Calculated properties

## (0 0 1)-oriented Sr$_{3}$BiP surface (space group No. 62), 2 Sr termination above Sr, from the bulk band edges
r2SCAN+rVV10 results
conduction band minimum below the vacuum level: 2.0 eV

## (0001)-oriented hexagonal perovskite Ba$_{3}$MgRu$_{2}$O$_{9}$ surface, a half layer of Mg termination above 3 O, from the bulk band edges
DFT (r2SCAN) results
conduction band minimum below the vacuum level: 2.6 eV

## (0 1 0)-oriented Na$_{2}$S$_{2}$O$_{7}$ surface (space group No. 2), O termination above O and Na, from the bulk band edges
DFT (r2SCAN) results
conduction band minimum below the vacuum level: 1.9 eV

## (1 0 0)-oriented Fe$_{2}$TiO$_{5}$ surface (space group No. 15), O termination above Fe, O and TiO, from the bulk band edges
r2SCAN+U results
conduction band minimum below the vacuum level: 4.4 eV

## (0001)-oriented alpha-GaGeTe surface, Te termination above Ga, from the bulk band edges
hybrid DFT (HSE06) results
conduction band minimum below the vacuum level: 3.8 eV

## (1 0 $\bar{1}$)-oriented Nb$_{2}$S$_{9}$ surface (space group No. 2), S termination above S, S, S, S, S and 2 S, from the bulk band edges
r2SCAN+rVV10 results
conduction band minimum below the vacuum level: 3.9 eV

## (10$\bar{1}$1)-oriented ZnPdF$_{6}$ surface (space group No. 148), a half layer of Zn termination above F, from the bulk band edges
DFT (r2SCAN) results
conduction band minimum below the vacuum level: 7.7 eV

## (10$\bar{1}$1)-oriented SrMg$_{2}$N$_{2}$ surface (space group No. 164), Mg termination above N, from the bulk band edges
DFT (r2SCAN) results
conduction band minimum below the vacuum level: 0.5 eV

## (2 2 1)-oriented cubic perovskite CsGeBr$_{3}$ surface, CsBr termination above GeBr$_{2}$, from the bulk band edges
hybrid DFT (HSE06) results
conduction band minimum below the vacuum level: 3.1 eV

## (1 1 0)-oriented Ag$_{2}$HgGeTe$_{2}$Se$_{2}$ surface (space group No. 5), a half layer of Hg termination above Te, from the bulk band edges
r2SCAN+rVV10 results
conduction band minimum below the vacuum level: 4.9 eV

## (2 0 $\bar{1}$)-oriented monoclinic NiP$_{2}$ surface, P termination above Ni, from the bulk band edges
DFT (r2SCAN) results
conduction band minimum below the vacuum level: 4.8 eV

## (0 0 1)-oriented Sr$_{3}$Zr$_{2}$O$_{7}$ surface (space group No. 139), O termination above Sr, from the bulk band edges
hybrid DFT (HSE06) results
conduction band minimum below the vacuum level: 0.4 eV

## (0001)-oriented Ca$_{3}$(BO$_{3}$)$_{2}$ surface (space group No. 167), BO$_{3}$ termination above 3 Ca, from the bulk band edges
hybrid DFT (HSE06) results
conduction band minimum below the vacuum level: -0.2 eV

## (1 0 0)-oriented InAlN$_{2}$ surface (space group No. 33), InN termination above Al, from the bulk band edges
hybrid DFT (HSE06) results
conduction band minimum below the vacuum level: 3.5 eV

## (1 1 0)-oriented Zn$_{3}$BeTe$_{4}$ surface (space group No. 215), Te termination above 2 Zn, from the bulk band edges
hybrid DFT (HSE06) results
conduction band minimum below the vacuum level: 2.8 eV

## (1 1 0)-oriented La$_{2}$Cu$_{2}$O$_{5}$ surface (space group No. 55), a half layer of O termination above La, from the bulk band edges
DFT (r2SCAN) results
conduction band minimum below the vacuum level: 3.0 eV

## Ba2SnTe2Se2 (space group P21/m), (001) surface, ending in Ba over Te, from the bulk band edges
hybrid DFT (HSE06) results
conduction band minimum below the vacuum level: 2.5 eV

## (1 1 0)-oriented MgZnS$_{2}$ surface (space group No. 33), MgS termination above MgS, from the bulk band edges
hybrid DFT (HSE06) results
conduction band minimum below the vacuum level: 2.6 eV

## (2 0 1)-oriented Ba$_{2}$La$_{2}$Se$_{5}$ surface (space group No. 64), La termination above BaSe$_{2}$, from the bulk band edges
r2SCAN+rVV10 results
conduction band minimum below the vacuum level: 2.5 eV

## (0 0 1)-oriented K$_{2}$NaFeO$_{3}$ surface (space group No. 67), a half layer of Na termination above K, from the bulk band edges
hybrid DFT (HSE06) results
conduction band minimum below the vacuum level: -0.8 eV

## (10$\bar{1}$1)-oriented MgGeF$_{6}$ surface (space group No. 148), a half layer of Mg termination above F, from the bulk band edges
DFT (r2SCAN) results
conduction band minimum below the vacuum level: 4.0 eV

## (100) ZnNbO₃F surface (space group C2/m), O termination above Zn, from the bulk band edges
hybrid DFT (HSE06) results
conduction band minimum below the vacuum level: 2.9 eV

## GaAl4P5 (space group Imm2), (010) surface, ending in GaP over AlP, from the bulk band edges
hybrid DFT (HSE06) results
conduction band minimum below the vacuum level: 3.9 eV

## GaRhO3 (space group R-3), (0001) surface, ending in Ga over 3 O, from the bulk band edges
DFT (r2SCAN) results
conduction band minimum below the vacuum level: 3.9 eV